{"compound": "C_O near the a-HfO2/a-InGa3Zn2O8 interface", "system": "6.8 Å into the a-InGa3Zn2O8 from interface 2", "method": "HSE", "remark": "one site in one model; one charge is only metastable; the glass itself may hold the carrier; the defect moves or rebonds away from this site; includes a wider rearrangement of the stack; an unsure charge correction; its depth differs with its charge; this method missed its lab check", "ε(+6/+4) − E_VBM, a-InGa3Zn2O8 [eV]": 3.42}